DFT results

L12 PtNi3 (Pm-3m), Sc substituting for Ni, 1 in 24 by r²SCAN → mean density of states in a window of roughly ±0.4 eV centred on E_F 1.096 states/eV per atom, spin polarisation near the Fermi level -70.07 %, maximum atom-resolved spin moment 0.945 Bohr magnetons
ZrNi4P2 (P4_2/mnm) by vdW-DF3-opt2 → mean density of states in a window of roughly ±0.4 eV centred on E_F 0.700 states/eV per atom
L12 PtCu3, platinum-site ruthenium (RuPt), 1 in 8 by HSE12s → mean density of states in a window of roughly ±0.4 eV centred on E_F 0.285 states/eV per atom, spin polarisation near the Fermi level -14.03 %, net μ_spin per cell 1.634 Bohr magnetons, maximum atom-resolved spin moment 1.606 Bohr magnetons
Pd2NiIn3 (P4/mmm) by LDA → mean density of states in a window of roughly ±0.4 eV centred on E_F 0.404 states/eV per atom
K2NbRuO6 (Fm-3m), neutral ruthenium monovacancy (VRu), 40-atom cell by PBEsol (remark: doubtful) → mean density of states in a window of roughly ±0.4 eV centred on E_F 0.488 states/eV per atom
Au3In4Sn2 (I-4m2), neutral interstitial carbon atom (C_i), 45-atom cell by HSE06 → mean density of states in a window of roughly ±0.4 eV centred on E_F 0.305 states/eV per atom
TaW4Mo (P21/m), Zr substituting for Ta, 1 in 4 by r²SCAN-L → mean density of states in a window of roughly ±0.4 eV centred on E_F 0.433 states/eV per atom
HfNbCoSi2 (C2/m) by r²SCAN → mean density of states in a window of roughly ±0.4 eV centred on E_F 0.537 states/eV per atom
LaYAuSi3 (Fmmm), lanthanum-site calcium (CaLa), 1 in 4 by HSE06 → mean density of states in a window of roughly ±0.4 eV centred on E_F 0.281 states/eV per atom
La6AlBi (P4/mmm), aluminum-site tin (SnAl), 1 in 4 by optB86b-vdW → mean density of states in a window of roughly ±0.4 eV centred on E_F 1.264 states/eV per atom
Sc4Rh2CuZn (R-3m), neutral zinc monovacancy (VZn), 32-atom cell by r²SCAN → mean density of states in a window of roughly ±0.4 eV centred on E_F 0.629 states/eV per atom
Pd2AuGa2 (P4/mbm), Cd substituting for Au, 1 in 6 by rev-vdW-DF2 (remark: doubtful) → mean density of states in a window of roughly ±0.4 eV centred on E_F 0.277 states/eV per atom